Cs₃Bi₃Se₅S (#8) was studied in OFR2 (remark: doubtful: it includes the strain energy of another functional's geometry), where its energy relative to the composition-weighted average of CsBiSe₂ and CsBiS₂ in their R3m forms equals 1.429 meV/atom.